Ni31Si12 in P321 by revPBE+D3 -> magnetic moment 0.00 μB per atom